Calculations on the Cl interstitial (Cl_i) in cubic Y2O3 with HSE06 (remark: the guest may have taken a host atom's site) yield a r_min(Cl–Y), charge state q = +1 of 2.53 Å and a r_min(Cl–Y), charge state q = -1 of 2.54 Å.